TaN (Fm-3m), free-standing 0.64 nm thick (111) film, 5 atomic layers, both faces Ta-terminated, 300 K, current along [1-21]
functional: PBEsol + non-self-consistent spin-orbit coupling on rescaled r2SCAN geometries
remark: not checked against measurements
conductance per unit width in the ballistic limit: 5.49 G₀/nm
ballistic conductance per unit area: 0.674 ×10¹⁵ S/m²
ballistic G/A as a fraction of the bulk value: 0.425
conductivity ratio σ/σ_bulk assuming equal, constant relaxation times: 0.188